DFT results

formula & space group & expt. & method & result \\
\hline
defect chalcopyrite HgAl$_2$Te$_4$ & - & - & HSEsol & electronic permittivity 8.01; lowest optical vibration at Γ 45 cm⁻¹; highest vibration at Γ, with the longitudinal shift 344 cm⁻¹ \\
MgCd3Si4P8 & Cc & - & HSEsol & electronic permittivity 8.65; lowest optical vibration at Γ 62 cm⁻¹; highest vibration at Γ, with the longitudinal shift 538 cm⁻¹ \\
tetragonal WO$_3$ & P4/ncc & WO3 (P21/c): electronic permittivity 5 (300 K) & r2SCAN+U & electronic permittivity 5.60; lowest optical vibration -100 cm⁻¹; highest vibration at Γ, with the longitudinal shift 1079 cm⁻¹; largest principal refractive index 2.50; largest principal Born charge of W 10.57 e \\
clinopyroxene ZnSiO$_3$ & C2/c & - & r2SCAN meta-GGA & electronic permittivity 3.05; lowest optical vibration at Γ 97 cm⁻¹; highest vibration at Γ, with the longitudinal shift 1125 cm⁻¹ \\
KBiNb4O4F16 & Pnn2 & - & r2SCANh & electronic permittivity 2.46; lowest optical vibration at Γ 22 cm⁻¹; highest vibration at Γ, with the longitudinal shift 996 cm⁻¹ \\
Hf$_2$TiO$_6$ & Pbcn & - & r2SCAN meta-GGA & electronic permittivity 5.09; lowest optical vibration at Γ 49 cm⁻¹; highest vibration at Γ, with the longitudinal shift 805 cm⁻¹ \\
Sr$_2$WO$_5$ & Pnma & - & r2SCANh & electronic permittivity 3.92; lowest optical vibration at Γ -73 cm⁻¹; highest vibration at Γ, with the longitudinal shift 892 cm⁻¹ \\
Lu$_2$W$_3$O$_{12}$ & C2/c & - & r2SCANh & electronic permittivity 3.85; lowest optical vibration at Γ 43 cm⁻¹; highest vibration at Γ, with the longitudinal shift 991 cm⁻¹ \\